| Compound | Space group | Case | Theory | Result |
|---|---|---|---|---|
| ordered Nb₀.₅Ta₀.₅S₁.₂₅Se₀.₇₅ | No. 156 | external pressure of 3 GPa | r2SCAN+rVV10 | electronic DOS in a window of about ±0.4 eV centered on the Fermi energy 0.478 states/eV per atom |
| CaTiPb₂O₆ | No. 216 | - | revPBE0 | calculated electronic band gap 4.32 eV |